We ran DFT-HSE06 on Re_Al in α-alumina (net spin 0 μB at charge +4 and 1 μB at charge +3) (remark: an unsure charge correction; such values missed their lab check) and found that its free-to-bound emission linewidth at 0 K (electron capture in charge state +4) is 0.68 eV.
We ran DD-r²SCAN on Mo_Al in wurtzite aluminum nitride (P6_3mc, #186) (net spin 3 μB at charge 0 and 4 μB at charge -1, in a metastable form at charge 0) (remark: such values missed their lab check) and found that its free-to-bound emission linewidth at 0 K (electron capture in charge state 0) is 0.49 eV.
When a P_N-Ga_i pair in hexagonal gallium nitride (net spin 0 μB at charge +3 and 1 μB at charge +2, in a metastable form at charge +2) is calculated with HISS (remark: one charge is never the lowest (negative U); such values missed their lab check), the free-to-bound emission linewidth at 0 K (electron capture in charge state +3) is 0.39 eV and the emission bandwidth at 0 K for hole capture by a center of charge +2 is 0.45 eV.
We ran HISS on Ge_Zn in cubic zinc telluride (net spin 1 μB at charge +1 and 0 μB at charge 0) (remark: such values missed their lab check) and found that its free-to-bound emission linewidth at 0 K (electron capture in charge state +1) is 0.17 eV and its emission bandwidth at 0 K for hole capture by a center of charge 0 is 0.15 eV.
We ran HISS on Ta_Hf in ordered Hf0.5Zr0.5O2 (Pc, #7) (net spin 2 μB at charge -1 and 1 μB at charge -2) (remark: one charge is never the lowest (negative U); the host also self-traps holes; such values missed their lab check) and found that its emission bandwidth at 0 K for hole capture by a center of charge -2 is 0.47 eV.
When a vanadium-for-germanium substitution in rutile germanium dioxide (P4_2/mnm, #136) (net spin 1 μB at charge 0 and 2 μB at charge -1) is calculated with HISS (remark: such values missed their lab check), the free-to-bound emission linewidth at 0 K (electron capture in charge state 0) is 0.68 eV and the emission bandwidth at 0 K for hole capture by a center of charge -1 is 0.67 eV.
When Os_Ga in zinc-blende gallium phosphide (net spin 0 μB at charge +1 and 1 μB at charge 0) is calculated with DFT-r2SCAN (remark: such values missed their lab check), the free-to-bound emission linewidth at 0 K (electron capture in charge state +1) is 0.14 eV and the emission bandwidth at 0 K for hole capture by a center of charge 0 is 0.14 eV.
We ran DD-r²SCAN on Se on As's site next to a vacancy of As in zinc-blende GaAs (F-43m) (net spin 1 μB at charge -1 and 0 μB at charge -2, in a metastable form at charge -1) (remark: one charge is never the lowest (negative U); the same atoms are lower as another defect; it has rearranged away from the named sites; such values missed their lab check) and found that its free-to-bound emission linewidth at 0 K (electron capture in charge state -1) is 0.14 eV and its emission bandwidth at 0 K for hole capture by a center of charge -2 is 0.09 eV.
We ran HISS on Si_La in hexagonal lanthanum oxide (P-3m1, #164) (net spin 0 μB at charge +1 and 1 μB at charge 0) (remark: one charge is never the lowest (negative U); depends on the cell's size; the host also self-traps holes; such values missed their lab check) and found that its emission bandwidth at 0 K for hole capture by a center of charge 0 is 0.48 eV.
We ran DFT-r2SCAN on a Ge_Si-Fe_i pair in diamond cubic silicon (Fd-3m, #227) (net spin 3 μB at charge +1 and 2 μB at charge 0) (remark: the pair isn't bound at some charges; such values missed their lab check) and found that its free-to-bound emission linewidth at 0 K (electron capture in charge state +1) is 0.10 eV.
When a Li_Ga-v_O pair in monoclinic gallium oxide (on the O site with 3 Ga neighbours at a mean 1.91 Å and the Ga site with 6 O neighbours at a mean 2.00 Å, net spin 1 μB at charge -1 and 0 μB at charge -2, in a metastable form at charge -2) is calculated with DFT-HSE06 (remark: one charge is never the lowest (negative U); the host also self-traps holes; such values missed their lab check), the emission bandwidth at 0 K for hole capture by a center of charge -2 is 0.52 eV.
We ran HISS on vanadium (V, which isn't a vacancy) on Al's site in rhombohedral LaAlO3 (R-3c) (net spin 1 μB at charge +1 and 2 μB at charge 0) (remark: such values missed their lab check) and found that its free-to-bound emission linewidth at 0 K (electron capture in charge state +1) is 0.59 eV.
We ran DFT-HSE06 on Sb on Hf's site in HfSiO4 (I41/amd) (net spin 0 μB at charge +1 and 1 μB at charge 0) (remark: one charge is never the lowest (negative U); such values missed their lab check) and found that its free-to-bound emission linewidth at 0 K (electron capture in charge state +1) is 0.71 eV and its emission bandwidth at 0 K for hole capture by a center of charge 0 is 0.63 eV.
When N_O in anatase titanium dioxide (net spin 1 μB at charge +2 and 0 μB at charge +1, in a metastable form at charge +1) is calculated with DFT-HSE06 (remark: one charge is never the lowest (negative U); it has rearranged away from the named sites; a lower electronic state was found; one vibration describes it poorly; the host also self-traps holes; such values missed their lab check), the emission bandwidth at 0 K for hole capture by a center of charge +1 is 0.52 eV.
When Tc_Si in quartz (silica) (P3_221, #154) (net spin 4 μB at charge -1 and 3 μB at charge -2) is calculated with DD-r²SCAN (remark: such values missed their lab check), the emission bandwidth at 0 K for hole capture by a center of charge -2 is 0.57 eV.
We ran DFT-HSE06 on a C_Si-Cl_C pair in 4H-silicon carbide (P6_3mc, #186) (on the hexagonal site of C and the quasi-cubic site of Si, net spin 1 μB at charge 0 and 0 μB at charge -1) (remark: the same atoms are lower as another defect; depends on the cell's size; such values missed their lab check) and found that its emission bandwidth at 0 K for hole capture by a center of charge -1 is 0.48 eV.
We ran DFT-r2SCAN on a C_Si-v_N pair in beta-silicon nitride (on the N site with 3 Si neighbours at a mean 1.74 Å, net spin 0 μB at charge -1 and 1 μB at charge -2, in a metastable form at charge -1) (remark: such values missed their lab check) and found that its free-to-bound emission linewidth at 0 K (electron capture in charge state -1) is 0.62 eV and its emission bandwidth at 0 K for hole capture by a center of charge -2 is 0.61 eV.
When a Be_C-O_C pair in carbon (C) (Fd-3m, #227) (net spin 1 μB at charge -1 and 0 μB at charge -2) is calculated with DFT-r2SCAN (remark: such values missed their lab check), the emission bandwidth at 0 K for hole capture by a center of charge -2 is 0.31 eV.
We ran HISS on a Sn_Ga-v_Ga pair in IGZO (InGaZnO4) (P2/m, #10) (with its cations ordered, net spin 2 μB at charge 0 and 1 μB at charge -1) (remark: one charge is never the lowest (negative U); the spin is unsure; such values missed their lab check) and found that its free-to-bound emission linewidth at 0 K (electron capture in charge state 0) is 0.52 eV.
When B_N in boron nitride (BN) (F-43m, #216) (net spin 0 μB at charge +4 and 1 μB at charge +3) is calculated with DD-r²SCAN (remark: one charge is never the lowest (negative U); an unsure charge correction; such values missed their lab check), the free-to-bound emission linewidth at 0 K (electron capture in charge state +4) is 0.64 eV.
When Sb_Y in cubic yttrium oxide (on the Y site with 6 O neighbours at a mean 2.28 Å, net spin 1 μB at charge -1 and 0 μB at charge -2) is calculated with DD-r²SCAN (remark: one charge is never the lowest (negative U); the host also self-traps holes; such values missed their lab check), the emission bandwidth at 0 K for hole capture by a center of charge -2 is 0.47 eV.
When a Mo_In-H_i pair in bixbyite indium oxide (Ia-3, #206) (on the In site with 6 O neighbours at a mean 2.19 Å, net spin 1 μB at charge +3 and 2 μB at charge +2) is calculated with DFT-HSE06 (remark: the pair isn't bound at some charges; the host also self-traps holes; such values missed their lab check), the emission bandwidth at 0 K for hole capture by a center of charge +2 is 0.48 eV.
We ran DD-r²SCAN on As_Zr in monoclinic zirconia (net spin 1 μB at charge 0 and 0 μB at charge -1) (remark: one charge is never the lowest (negative U); the host also self-traps holes; such values missed their lab check) and found that its emission bandwidth at 0 K for hole capture by a center of charge -1 is 0.47 eV.
When C on O's site in MgO (Fm-3m) (net spin 3 μB at charge +1 and 2 μB at charge 0) is calculated with DFT-HSE06 (remark: such values missed their lab check), the free-to-bound emission linewidth at 0 K (electron capture in charge state +1) is 0.67 eV and the emission bandwidth at 0 K for hole capture by a center of charge 0 is 0.65 eV.
We ran DFT-r2SCAN on a C_O-Si_Hf pair in monoclinic hafnium oxide (on the O site with 4 Hf neighbours at a mean 2.20 Å, net spin 1 μB at charge -1 and 0 μB at charge -2) (remark: one charge is never the lowest (negative U); the host also self-traps holes; such values missed their lab check) and found that its emission bandwidth at 0 K for hole capture by a center of charge -2 is 0.50 eV.